Computed values

* InAl2As3 [Imm2], +2% strain along [001], no Poisson relaxation: PBEsol mean NN distance 2.498 Å, shortest As–X distance (X in the first shell) 2.469 Å, d_max from As to its first coordination shell 2.654 Å
* Mn3Cu3Se8 [R-3m], FM configuration: PBEsol a-axis lattice constant 7.066 Å, c-axis lattice parameter 18.02 Å, ρ 6.310 g/cm³, mean NN distance 2.374 Å